Simulation summary

PBEsol on HSE06 geometries predicts that substitutional Cr on the Sn site in tetragonal rutile stannic oxide (charge +1, spin 1/2, about D2h symmetry, nucleus: Cr with 6 O at 1.89 to 1.90 Å, part of the defect and with the most spin) (remark: transition-metal guests' couplings missed their lab check; the ground state is unsure; the orbital term is left out, and may be large) has an isotropic ⁵³Cr hyperfine coupling constant of 27.2 MHz and an anisotropic hyperfine constant b of ⁵³Cr (A∥ = a + 2b) of 24.0 MHz.